[PBEsol] SnGeSe₃S, 2D sheet: mixing enthalpy ΔH_mix with respect to SnGeSe₄ and SnGeS₄ in the same 2D structure = 0.640 meV atom⁻¹